(10-14) NiCl$_{2}$ with one additional NiCl$_{2}$ unit, reaction Ni(Me2amd)2* → Ni(Me2amd)2(g) (Me2amd = N,N'-dimethylacetamidinate) at the added Ni atom (originally bonded to 4 Cl), 1.44 nm² supercell
functional: rev-vdW-DF2//r2SCAN+rVV10
remark: not checked against measurements; another spin state is close in energy; its electronic state is in doubt
energy to desorb the etch product: 2.45 eV

LaF3(0001), reaction La(SCH3)3* → La vacancy + La(SCH3)3(g) at a top La atom (originally bonded to 9 F), 1.33 nm² cell
functional: rev-vdW-DF2//r2SCAN+rVV10
remark: not checked against measurements
energy to desorb the etch product: 5.98 eV

GaF3(01-12) at its fivefold site, reaction Ga(OiPr)* + 2 F* → Ga vacancy + GaF2(OiPr)(g) at a top Ga atom (originally bonded to 5 F), 2.01 nm² cell
functional: HSE06-D3(BJ)//r2SCAN+rVV10
remark: not checked against measurements
energy to desorb the etch product: 4.60 eV

InF$_{3}$(01-12) slab, reaction In(tfac)2* + F* → In vacancy + InF(tfac)2(g) (tfac = trifluoroacetylacetonate) at a top In atom (originally bonded to 6 F), 1.17 nm² supercell
functional: rev-vdW-DF2//r2SCAN+rVV10
remark: not checked against measurements; a state may be metastable
energy to desorb the etch product: 3.33 eV